Calculated properties

| Compound | Space group | Functional | Average Bader charge of Sr [e] | Average Bader charge of Pt [e] | Average Bader charge of Bi [e] |
|---|---|---|---|---|---|
| monoclinic Bi4 Pt2 Sr3 | C2/m | r²SCAN+rVV10 | 1.36 | -0.93 | -0.55 |